reaction RuCp2* → Ru(Cp)* + (Cp)* on Ru(0001)
functional: rev-vdW-DF2
remark: this method missed its lab check; the saddle is mainly another motion than the bond's breaking
activation barrier from the adsorbed reactant: 1.19 eV
energy of the transition state relative to the gas-phase reactant: 0.05 eV

the reaction Mo(N(CH3)2)4* → Mo(N(CH3)2)3* + N(CH3)2* on Mo(110) precovered with 9.1 NH per nm², 1.75 nm² cell
functional: optB88-vdW//rev-vdW-DF2
remark: the same calculation in rev-vdW-DF2 missed its lab check on clean surfaces' barriers; the layer rearranges into a higher form than its reference, and a lower one may exist; the barrier may be too high, as the path starts above the reactants' lowest state
activation barrier from the adsorbed reactant: 0.67 eV